First-principles data

## amorphous oxide with a metal composition of In:Ga:Zn = 3:2:1, O atom (bonded to 1 In and 2 Ga; 3.11 Å from the defect) at interstitial H (charge -1; as a hydroxyl; nearest metals Ga at 2.4 Å, Zn at 2.6 Å, In at 2.7 Å, Ga at 2.8 Å and In at 2.9 Å)
LAK on r2SCAN geometries results
remark: such values missed their lab check; a learned potential made the glass; it may ionize in a larger cell; metals trap two of the electrons, and in HSE06 such forms are almost never as stable as charge +1
¹⁷O QCC (C_Q): 3.47 MHz

## amorphous oxide with a metal composition of In:Ga:Zn = 5:1:3, O atom (bonded to 3 In and 1 Zn; 3.02 Å from the defect) at an O vacancy (charge +2; the missing O was bonded to 3 In; nearest metals In at 2.1 Å, In at 2.4 Å, In at 2.5 Å, Ga at 3.1 Å and Zn at 3.5 Å)
r²SCAN results
remark: such values missed their lab check; a learned potential made the glass
¹⁷O QCC (C_Q): 3.82 MHz
electric-field-gradient (EFG) asymmetry η: 0.23

## amorphous oxide with a metal composition of In:Ga:Zn = 5:1:6, O atom (bonded to 2 In, 1 Ga and 1 Zn; 3.05 Å from the defect) at an O vacancy holding one H (charge +1; as H on metal; the missing O was bonded to 1 In and 3 Zn; nearest metals Zn at 1.8 Å, In at 2.1 Å, Zn at 2.4 Å, Zn at 2.4 Å and In at 3.6 Å)
LAK on r2SCAN geometries results
remark: such values missed their lab check; a learned potential made the glass
¹⁷O QCC (C_Q): 1.64 MHz

## amorphous oxide with a metal composition of In:Ga:Zn = 2:1:1, O atom (bonded to 1 In, 2 Ga and 1 Zn; 3.00 Å from the defect) at an O vacancy (charge 0; the missing O was bonded to 3 In and 1 Zn; nearest metals In at 1.8 Å, In at 2.0 Å, Zn at 2.1 Å, In at 2.6 Å and Ga at 3.3 Å)
LAK on r2SCAN geometries results
remark: such values missed their lab check; a learned potential made the glass
¹⁷O QCC (C_Q): 1.79 MHz